Calculated properties

According to DFT (r2SCAN), rhombohedral HgGe(BO3)2 (R-3) has a formation enthalpy of -1.9 eV/atom. According to r2SCAN+rVV10, Zr2CBi2 (R-3m) has a formation enthalpy of -0.6 eV/atom. According to r2SCAN+rVV10, cubic MgPtTe (F-43m) has a formation enthalpy of -0.7 eV/atom. According to r2SCAN+rVV10, monoclinic RbSeCN (Cm) has a formation enthalpy of -0.4 eV/atom. According to r2SCAN+rVV10, rhombohedral Li3SnSb3Te7 (R3) has a formation enthalpy of -0.5 eV/atom. According to optB86b-vdW, orthorhombic Sb(NH2)S (Immm) has a formation enthalpy of -0.2 eV/atom. According to r2SCAN+rVV10, orthorhombic InAl2P3 (Imm2) has a formation enthalpy of -0.6 eV/atom. According to DFT (r2SCAN), tetragonal KAgZnS2 (I-4m2) has a formation enthalpy of -0.8 eV/atom. According to r2SCAN+rVV10, MoO3·H2O (Cmc21) has a formation enthalpy of -1.6 eV/atom. As measured, H2MoO4 (white, P-1) has a formation enthalpy of -1.549 eV/atom (298 K). According to DFT (r2SCAN), trigonal Rb3Nb3O6(BO3)2 (P31m) has a formation enthalpy of -2.7 eV/atom. At the DFT-PBEsol level, tetragonal Ti3O5F (P4/mmm) shows a formation enthalpy of -3.0 eV/atom. At the DFT (r2SCAN) level, cubic KTlF2 (Fm-3m) shows a formation enthalpy of -2.3 eV/atom. According to DFT (r2SCAN), monoclinic ordered Sr0.25Ca0.75N (Cm) has a formation enthalpy of -0.8 eV/atom. At the r2SCAN+rVV10 level, monoclinic NbS2Cl2 (C2/c) shows a formation enthalpy of -1.3 eV/atom. At the DFT (r2SCAN) level, cubic In3VSe4 (I-43m) shows a formation enthalpy of -0.5 eV/atom. According to optB86b-vdW, trigonal MgGa2As2Se2S2 (P-3m1) has a formation enthalpy of -0.6 eV/atom. According to r2SCAN+rVV10, tetragonal Ga2BiAs (P-4m2) has a formation enthalpy of -0.2 eV/atom. At the DFT-PBEsol level, trigonal Y3AsS2 (P-3m1) shows a formation enthalpy of -2.0 eV/atom. According to DFT (r2SCAN), orthorhombic SrCu2 (Imma) has a formation enthalpy of 0.0 eV/atom. According to DFT (r2SCAN), benitoite-type KZnP3O9 has a formation enthalpy of -2.3 eV/atom. According to DFT (r2SCAN), Cu2CdB2O6 (P21/c) has a formation enthalpy of -1.7 eV/atom. According to DFT (r2SCAN), tetragonal YCo2B2 (I4/mmm) has a formation enthalpy of -0.5 eV/atom. At the DFT (r2SCAN) level, Ru7As (P-6m2) shows a formation enthalpy of 0.1 eV/atom. According to DFT (r2SCAN), cubic TiTc2Ge (Fm-3m) has a formation enthalpy of -0.4 eV/atom.